Calculated properties

HSE06 on r2SCAN geometries run on amorphous Ga-Zn-O with Ga:Zn = 5:1, O atom (bonded to 2 Ga and 1 Zn; 2.67 Å from the defect) at an O vacancy with one H 2.2 Å away (charge -1; as H on metal; the missing O was bonded to 2 Ga and 1 Zn; the metals nearest to the vacant site are Ga at 1.4 Å, Ga at 1.6 Å, Zn at 2.4 Å, Ga at 2.7 Å and Zn at 3.1 Å) (remark: such values missed their lab check; a learned potential made the glass; metals trap two of the electrons) finished: ¹⁷O C_Q = 5.81 MHz
HSE06 on r2SCAN geometries run on non-crystalline In–Ga–Zn oxide with [In]:[Ga]:[Zn] = 1:4:1, O atom (bonded to 1 In and 2 Ga; 3.96 Å from the defect) at interstitial H (charge -1; as a hydroxyl; nearest metals Ga at 2.5 Å, Zn at 2.7 Å, In at 2.7 Å, Ga at 3.0 Å and In at 3.0 Å) (remark: such values missed their lab check; a learned potential made the glass; it may ionize in a larger cell; metals trap two of the electrons, and in HSE06 such forms are almost never as stable as charge +1; includes a lasting rearrangement of the glass) finished: ¹⁷O C_Q = 3.08 MHz
r2SCAN meta-GGA run on amorphous Ga-Zn-O with Ga:Zn = 2:1, O atom (bonded to 2 Ga and 1 Zn; 2.87 Å from the defect) at interstitial H (charge -1; as H on metal; nearest metals Zn at 1.7 Å, Zn at 1.7 Å, Ga at 2.5 Å, Ga at 3.1 Å and Ga at 3.3 Å) (remark: such values missed their lab check; a learned potential made the glass; usually not the lowest form at this charge; includes a lasting rearrangement of the glass) finished: ¹⁷O C_Q = 6.12 MHz, quadrupolar asymmetry = 0.41
r2SCAN with semicore states run on amorphous In-Zn oxide (In:Zn = 5:1), O atom (bonded to 2 In and 2 Zn at 1.98 to 2.40 Å), defect-free, quenched sample 7 (remark: such values missed their lab check; a learned potential made the glass; the sign means little, as η is near 1) finished: ¹⁷O C_Q = 2.27 MHz
r2SCAN with semicore states run on amorphous In-Ga oxide (In:Ga = 1:2), O atom (bonded to 2 In and 1 Ga at 1.84 to 2.30 Å), defect-free, quenched sample 4 (remark: such values missed their lab check; a learned potential made the glass) finished: ¹⁷O C_Q = -3.97 MHz
r2SCAN meta-GGA run on amorphous Ga-Zn oxide (Ga:Zn = 1:1), O atom (bonded to 2 Ga and 1 Zn; 3.13 Å from the defect) at an O vacancy holding one H (charge -1; as H on metal; the missing O was bonded to 2 Ga and 1 Zn; nearest metals Zn at 1.7 Å, Ga at 1.7 Å, Ga at 2.1 Å, Zn at 3.4 Å and Ga at 3.5 Å) (remark: such values missed their lab check; a learned potential made the glass; metals trap two of the electrons) finished: ¹⁷O C_Q = 5.49 MHz, quadrupolar asymmetry = 0.63
r2SCAN meta-GGA run on non-crystalline In–Ga–Zn oxide with [In]:[Ga]:[Zn] = 1:1:4, O atom (bonded to 2 In and 2 Zn; 2.91 Å from the defect) at an O vacancy holding two H (charge +2; as one H on metal and a hydroxyl; the missing O was bonded to 2 In and 2 Zn; nearest metals In at 1.9 Å, Zn at 2.1 Å, Zn at 2.2 Å, Ga at 3.1 Å and In at 3.2 Å) (remark: such values missed their lab check; a learned potential made the glass) finished: ¹⁷O C_Q = 3.33 MHz, quadrupolar asymmetry = 0.83
LAK on r2SCAN geometries run on amorphous Ga-Zn-O with Ga:Zn = 1:2, O atom (bonded to 1 Ga and 2 Zn; 3.74 Å from the defect) at interstitial H (charge +1; as a hydroxyl; nearest metals Zn at 2.4 Å, Zn at 2.4 Å, Zn at 2.4 Å, Ga at 2.6 Å and Zn at 2.8 Å) (remark: such values missed their lab check; a learned potential made the glass; includes a lasting rearrangement of the glass) finished: ¹⁷O C_Q = 4.69 MHz
LAK on r2SCAN geometries run on amorphous In-Zn-O with In:Zn = 2:1, O atom (bonded to 2 In and 2 Zn; 3.80 Å from the defect) at interstitial H (charge -1; as a hydroxyl; nearest metals Zn at 2.1 Å, Zn at 2.4 Å, In at 2.7 Å, In at 2.8 Å and In at 2.9 Å) (remark: such values missed their lab check; a learned potential made the glass; it may ionize in a larger cell; metals trap two of the electrons, and in HSE06 such forms are almost never as stable as charge +1) finished: ¹⁷O C_Q = 2.10 MHz
r2SCAN meta-GGA run on non-crystalline In–Ga–Zn oxide with [In]:[Ga]:[Zn] = 3:1:1, O atom (neighbours Ga at 1.88 Å (which has 4 O), Zn at 2.14 Å (4 O), In at 2.14 Å (5 O), In at 2.18 Å (6 O); 2.6 Å from the defect) at an O vacancy (charge 0; the missing O was bonded to 2 In and 2 Zn; nearest metals Zn at 1.4 Å, Zn at 1.5 Å, In at 2.4 Å, In at 2.6 Å and Zn at 3.6 Å) (remark: such values missed their lab check; a learned potential made the glass) finished: ¹⁷O C_Q = 3.17 MHz, quadrupolar asymmetry = 0.70
LAK on r2SCAN geometries run on amorphous In-Ga-O with In:Ga = 3:1, O atom (bonded to 4 In; 3.35 Å from the defect) at an O vacancy holding two H (charge 0; as two H on metals; the missing O was bonded to 4 In; nearest metals In at 2.2 Å, In at 2.2 Å, In at 2.2 Å, In at 2.4 Å and In at 3.7 Å) (remark: such values missed their lab check; a learned potential made the glass) finished: ¹⁷O C_Q = -2.12 MHz
LAK on r2SCAN geometries run on amorphous In-Ga-O with In:Ga = 1:5, O atom (bonded to 1 In and 2 Ga at 1.81 to 2.20 Å), quenched sample no. 8, free of defects (remark: such values missed their lab check; a learned potential made the glass) finished: ¹⁷O C_Q = 4.64 MHz
r2SCAN meta-GGA run on amorphous In-Ga-Zn oxide (In:Ga:Zn = 3:2:1), O atom (bonded to 3 In and 1 Ga; 3.57 Å from the defect) at interstitial H (charge +1; as a hydroxyl; nearest metals Zn at 2.3 Å, Ga at 2.4 Å, In at 2.6 Å, Ga at 3.0 Å and In at 3.0 Å) (remark: such values missed their lab check; a learned potential made the glass) finished: ¹⁷O C_Q = 1.93 MHz, quadrupolar asymmetry = 0.72
LAK on r2SCAN geometries run on non-crystalline In–Ga–Zn oxide with [In]:[Ga]:[Zn] = 2:3:1, O atom (bonded to 3 In and 1 Zn at 2.01 to 2.26 Å), quenched sample no. 3, free of defects (remark: such values missed their lab check; a learned potential made the glass) finished: ¹⁷O C_Q = -1.61 MHz
r2SCAN with semicore states run on amorphous In-Zn-O with In:Zn = 1:3, O atom (bonded to 3 In and 1 Zn at 2.07 to 2.26 Å), quenched sample no. 6, free of defects (remark: such values missed their lab check; a learned potential made the glass) finished: ¹⁷O C_Q = -2.29 MHz
LAK on r2SCAN geometries run on amorphous InGaZnO4 (cooled at 270 K/ps), O atom (bonded to 1 In and 2 Ga; 3.31 Å from the defect) at an O vacancy with one H 2.7 Å away (charge -1; as H on metal; the missing O was bonded to 1 In, 1 Ga and 1 Zn; the metals nearest to the vacant site are In at 1.3 Å, Ga at 1.6 Å, Zn at 2.7 Å, In at 3.1 Å and Ga at 3.4 Å) (remark: such values missed their lab check; a learned potential made the glass; metals trap two of the electrons, and in HSE06 such forms are almost never as stable as charge +1) finished: ¹⁷O C_Q = 4.17 MHz